First-principles data

| Formula | Space group | System | Functional | Remark | Result |
|---|---|---|---|---|---|
| Sr2AsBr | R-3m | +3.6% biaxial strain in the (0001) plane, other dimensions held | PBEsol | doubtful | mean clamped-ion dielectric constant 5.814; long-wavelength index of refraction (isotropic average) 2.411 |
| Ca3BSbO3 | P63/mmc | - | r²SCAN | - | mean clamped-ion dielectric constant 4.987; long-wavelength index of refraction (isotropic average) 2.233; linear birefringence (e-ray index minus o-ray index) -0.109 |
| YLaO$_{2}$H$_{2}$ | P$\bar{4}$m2, tetragonal | 2:2 superlattice | SG4 | - | mean clamped-ion dielectric constant 5.009; long-wavelength index of refraction (isotropic average) 2.238; linear birefringence (e-ray index minus o-ray index) 0.006 |
| NiScLiSi | F$\bar{4}$3m, cubic | - | PBEsol | doubtful | mean clamped-ion dielectric constant 20.07; long-wavelength index of refraction (isotropic average) 4.480 |
| K$_{4}$Se$_{3}$S | P3m1, trigonal | - | HLE16 | - | mean clamped-ion dielectric constant 2.749; long-wavelength index of refraction (isotropic average) 1.658 |
| V$_{2}$GaInO$_{8}$ | C2/m, monoclinic | - | PBEsol | - | mean clamped-ion dielectric constant 4.297; average lattice thermal conductivity at 300 K 9.468 W/m·K; κ$_{l}$,avg (300 K, no isotope scattering) 9.491 W/m·K; long-wavelength index of refraction (isotropic average) 2.073 |
| Sc$_{3}$NaK$_{2}$Se$_{6}$ | Cm, monoclinic | - | PBEsol | - | mean clamped-ion dielectric constant 6.926; long-wavelength index of refraction (isotropic average) 2.632 |
| CsNa4CuO2Se | P4/mmm | - | PBEsol | doubtful | mean clamped-ion dielectric constant 3.936; long-wavelength index of refraction (isotropic average) 1.984 |